With r2SCAN ΔSCF on r2SCAN+rVV10 geometries, we obtain for a surface O atom (bonded to Zn, and to Sn of the adsorbate; accepting an H bond from O; 0.5 Å above the adsorbate-free surface's top heavy atom) beside the adsorbed product of the step O-H* + Sn(NMe2)4 → O-Sn(NMe2)3* + HNMe2 on hydroxylated wurtzite ZnO(0001), with 5.6 bridging OH per nm² (coverage 0.92 per nm²) (remark: its lab check passed, but had no case like this; the slab has an unscreened polarization field; the product may have lower forms) a final-state term of ΔEB(O 1s) relative to the substrate peak of 0.02 eV.